Calculated properties

1. orthorhombic YAlIn2N4 (yttrium aluminum indium nitride) in Pmm2, constrained to the YSc2AlN4 lattice: DFT (PBEsol) calculated VBM–CBM gap 0.61 eV